{"formula": "Ca3GeO5", "sg": "P-43m", "xc": "AM05", "remark": "without LO-TO splitting", "highest Γ-point phonon frequency [cm⁻¹]": 733}